[r²SCAN] Zr4CN (I41md): Zr 4d electron count per atom (filled states) = 2.8, mean energy of the filled zirconium 4d states measured from the Fermi level = -1.94 eV, C 2p electron count per atom (filled states) = 3.3, mean energy of the filled carbon 2p states measured from the Fermi level = -3.05 eV, N 2p electron count per atom (filled states) = 4.1, mean energy of the filled nitrogen 2p states measured from the Fermi level = -4.62 eV
[r²SCAN] MnAu5Zn4 (P4/mmm): mean atoms-in-molecules (AIM) charge on Mn = 1.00 e, mean atoms-in-molecules (AIM) charge on Au = -0.69 e, mean atoms-in-molecules (AIM) charge on Zn = 0.62 e
[r2SCAN+rVV10] Tl2PbHgO2 (P21/m): computed Eg (direct) = 0.47 eV, computed band gap with SOC = 0.26 eV
[r²SCAN] BaGaN (C2/m): shear modulus of elasticity = 29.4 GPa, Young's modulus E = 72.9 GPa, Poisson ratio = 0.24, crystal density = 5.20 g/cm3, bulk modulus B = 46.8 GPa, universal anisotropy index (5G_V/GR + KV/KR − 6) = 0.30